First-principles data

Q: What does DFT-HSE06 give for ordered Mg0.2Hg0.8Se0.2Te0.8 in Imm2?
A: The average volume per atom is 33.5 Å³/atom.

Task: estimate the DFT-HSE06 result for ordered Hg0.5Zn0.5SnSb2 in Ama2.
Answer: theoretical VBM–CBM gap 0.00 eV

Task: estimate the DFT-r2SCAN result for B2 W0.5Mo0.5 in Pm-3m ((001)-plane biaxial strain: -1%) (remark: without LO-TO splitting).
Answer: highest optical phonon frequency at Γ 194 cm-1

Task: estimate the BEEF-vdW result for ordered Y2S0.5Te2.5 in C2/m.
Answer: N(E) within ~0.2 eV of E_F 0.184 states/eV per atom

Task: estimate the HSE06+D3 result for SnZr2S6 in P-3m1 ((0001)-plane biaxial strain: -3.6%).
Answer: strain along the (0001) plane normal 1.541 %

Q: What does DFT-r2SCAN give for Ga2B4AsSb5 in Pmm2?
A: The compression modulus is 85 GPa.

Task: estimate the AM05 result for SiPd2 in I4/mmm (remark: doubtful: it includes the strain energy of another functional's geometry).
Answer: formation energy per atom -0.61 eV atom⁻¹
As measured, SiPd2 (P-62m) has a formation enthalpy of -240.2 kJ/mol.

Task: estimate the DFT-PBEsol result for CuCo3CaB in P6/mmm ((0001)-plane biaxial strain: -1.5%).
Answer: net magnetic moment μ 0.39 μ_B/atom

Task: estimate the PET-OMat-S (machine-learned potential) result for PdPt2LaCa2Ge3 in Amm2.
Answer: compression modulus 85 GPa

Task: estimate the DFT-PBEsol result for ordered RuSi0.5Ge0.5 in P21.
Answer: ρ 9.317 g cm⁻³, mean nearest-neighbour (NN) spacing 2.410 Å, a 4.754 Å, b lattice parameter 4.762 Å, unit-cell parameter c 4.769 Å and ∠(a, c) of the conventional cell 90.95 °

Task: estimate the DFT-r2SCAN result for LiMgAl4 in F-43m.
Answer: average volume per atom 18.3 Å³/atom

Q: What does DFT-PBEsol give for Ti2ZrAl4O12 in R-3 (under uniaxial strain of +3% in the [11-20] direction, other dimensions fixed)?
A: The total energy per atom referenced to zero strain is 10.16 meV/atom and the uniaxial tensile stress (negative in compression) is 10.96 GPa.

Q: What does PET-OMat-S (machine-learned potential) give for NiRb2Br5 in I4mm (remark: without LO-TO splitting)?
A: The highest optical phonon frequency at Γ is 266 cm-1.

Task: estimate the rev-vdW-DF2 result for perfluoroethylene in P21/c (6 GPa).
Answer: theoretical VBM–CBM gap 5.00 eV

Q: What does MACE-MPA-0 (machine-learned potential) give for ordered Sn0.5Ge0.2Si0.3 in Imm2?
A: The formation energy per atom is 0.10 eV atom⁻¹.

Task: estimate the r2SCAN+rVV10 result for Mo3ReSe4Te4 in Pm (+0.5% uniaxial strain along [010]).
Answer: largest Te–ligand distance in the first coordination shell 2.759 Å and mean transverse normal strain -0.160 %